DFT results

Crystal & Space group & System & Method & Volume [Å³/atom] \\
\hline
Be5Zr & P6/mmm & - & PET-OMAD-S (machine-learned potential) & 10.2 \\
Ti2ZnNi3Al2 & P-4m2 & - & MACE-MPA-0 (machine-learned potential) & 13.2 \\
CaY2O4 & Cmcm & - & MACE-MPA-0 (machine-learned potential) & 14.5 \\
tetracobalt nitride & Pm-3m & -1% uniaxial deformation along [111] & DFT (r2SCAN) & 10.1 \\
NaLaSe2 & R-3m & - & DFT (PBEsol) & 27.7 \\
Pt2B & P6_3/mmc & (0001) biaxial strain, ε = +1.5% & HISS+SOC & 12.7 \\
VPd7 & I4/mmm & +1% uniaxial deformation along [110] & DFT (r2SCAN) & 14.7 \\
BaAg2Ga & R-3m & - & DFT (LDA) & 24.7 \\
SnCl3Br & Pmn21 & at 3 GPa & PET-OMat-S+D3(BJ) (machine-learned potential) & 26.8 \\
Al4C2SSe & I-4 & - & DFT (r2SCAN) & 15.8 \\
LuClI2 & P2_1/m & - & PET-OMat-S+D3(BJ) (machine-learned potential) & 33.3 \\
ZnHg4Se2Te3 & I-4m2 & - & HISS & 31.0 \\